Within r2SCAN, In4Al2As5Sb (space group Cm) (under biaxial strain of +1% in the (100) plane) is found to have a d_max from As to its first coordination shell of 2.679 Å and a lattice strain perpendicular to the (100) planes of -0.624 %.
In8N7As (space group Cm) (under biaxial strain of -1% in the (100) plane) was studied in PBE, where its d_max from As to its first coordination shell equals 2.582 Å and its lattice strain perpendicular to the (100) planes equals 0.721 %.
Sc2ZrAs2S2 (space group Pmmm) (under biaxial strain of +3% in the (010) plane) was studied in PBEsol, where its d_max from As to its first coordination shell equals 2.730 Å and its lattice strain perpendicular to the (010) planes equals -0.747 %.
In3N2As (space group Imm2) (under biaxial strain of +1% in the (001) plane) was studied in PBEsol, where its d_max from As to its first coordination shell equals 2.620 Å and its lattice strain perpendicular to the (001) planes equals -1.333 %.
Within PBE, ordered Ga0.5Al0.5As (space group C222) (under biaxial strain of +3% in the (010) plane) is found to have a d_max from As to its first coordination shell of 2.526 Å and a lattice strain perpendicular to the (010) planes of -2.788 %.
Sn4AsF4Cl (space group Cm) (at p = 3 GPa) was studied in rev-vdW-DF2, where its d_max from As to its first coordination shell equals 2.761 Å and its relative volume change equals -10.33 %.
Within PBE, orthorhombic CrAs is found to have a d_max from As to its first coordination shell of 2.580 Å.
Within PBE, Ga3PAs2 (space group Cm) (uniaxially strained by -2% along [010]) is found to have a d_max from As to its first coordination shell of 2.493 Å and an average transverse strain of 0.428 %.
Nb2AsP (space group Pc) (at 3 GPa) was studied in PBE, where its d_max from As to its first coordination shell equals 2.597 Å and its relative volume change equals -1.645 %.
Within PBE, GaAlNAs (space group Pmm2) (+2.25% biaxial strain in the (001) plane) is found to have a d_max from As to its first coordination shell of 2.419 Å and a lattice strain perpendicular to the (001) planes of -2.730 %.
Within PBE, Sb2AsPO10 (space group C2) (uniaxially strained by +0.75% along [001]) is found to have a d_max from As to its first coordination shell of 1.720 Å and an average transverse strain of -0.055 %.
Ni2PAsS2 (space group P2_1) (under biaxial strain of +2% in the (001) plane) was studied in PBE, where its d_max from As to its first coordination shell equals 2.426 Å and its lattice strain perpendicular to the (001) planes equals -1.160 %.
Cr2VAs2I2 (space group C2/m) (under biaxial strain of -1% in the (001) plane) was studied in PBEsol, where its d_max from As to its first coordination shell equals 2.484 Å and its lattice strain perpendicular to the (001) planes equals 0.902 %.
Within PBE, ordered Hf0.5Zr0.5AsP (space group Pm) (uniaxially strained by -2.4% along [100]) is found to have a d_max from As to its first coordination shell of 2.971 Å and an average transverse strain of 0.642 %.
Mg3PAs (space group Cmme) was studied in PBE, where its d_max from As to its first coordination shell equals 2.701 Å.
TaNbW2As8 (space group Cm) (-1% biaxial strain in the (100) plane) was studied in r2SCAN, where its d_max from As to its first coordination shell equals 2.996 Å and its lattice strain perpendicular to the (100) planes equals 0.675 %.
ordered In0.5Ga0.5As (space group Cm) (uniaxially strained by -1.2% along [100]) was studied in PBE, where its d_max from As to its first coordination shell equals 2.674 Å and its average transverse strain equals 0.314 %.
Within r2SCAN, ordered Na0.5Li0.5Sn2As2 (space group P2/m) (under biaxial strain of +0.8% in the (001) plane) is found to have a d_max from As to its first coordination shell of 3.029 Å and a lattice strain perpendicular to the (001) planes of -0.588 %.
In6PAs4Sb (space group Pm) (-2% biaxial strain in the (001) plane) was studied in r2SCAN, where its d_max from As to its first coordination shell equals 2.659 Å and its lattice strain perpendicular to the (001) planes equals 1.198 %.
ordered GaAs0.25Sb0.75 (space group Cm) (at p = 0.5 GPa) was studied in r2SCAN, where its d_max from As to its first coordination shell equals 2.529 Å and its relative volume change equals -0.854 %.
ordered Ga0.25Al0.75As (space group P2/m) (under biaxial strain of +1% in the (100) plane) was studied in PBE, where its d_max from As to its first coordination shell equals 2.726 Å and its lattice strain perpendicular to the (100) planes equals -0.854 %.
Within PBE, Ca2Mg4AsBi3 (space group Cm) (uniaxially strained by +2.4% along [001]) is found to have a d_max from As to its first coordination shell of 2.791 Å and an average transverse strain of -0.595 %.
Within PBE, Ga5AlP3As3 (space group Pm) (under biaxial strain of +3.6% in the (010) plane) is found to have a d_max from As to its first coordination shell of 2.563 Å and a lattice strain perpendicular to the (010) planes of -1.505 %.
Within PBE, BaGa2As2 (space group P2_1/c) (under biaxial strain of +1.2% in the (001) plane) is found to have a d_max from As to its first coordination shell of 2.621 Å and a lattice strain perpendicular to the (001) planes of -1.145 %.